Compound, Space group, Case, Method, Cell volume per atom [Å^3/atom]
CaTe3, P2, ISPIN = 1, r2SCAN+rVV10, 33